HfTl2Ga in Fmmm
functional: PBEsol
Debye temperature Θ_D from the average sound velocity: 205.9 K

RbCa2Cl5 in Immm, (100) slab, d_slab = 8.4 Å
functional: BLYP+D3(BJ)
computed minimum direct band gap: 4.830 eV